Simulation summary

Crystal & Space group & Case & Theory & Remark & Result \\
\hline
cubic B1 F4 In1 S1 & F$\bar{4}$3m, no. 216 & - & PBEsol & doubtful & density of states within about 0.2 eV of the Fermi energy 0.073 states/eV per atom \\
cubic Lu-Au-In compound LuAu$_2$In & Fm$\bar{3}$m, no. 225 & -1.5% biaxial strain in the (001) plane & PBEsol & - & density of states within about 0.2 eV of the Fermi energy 0.396 states/eV per atom; average band velocity magnitude at E$_F$ 8.857 10⁵ m/s \\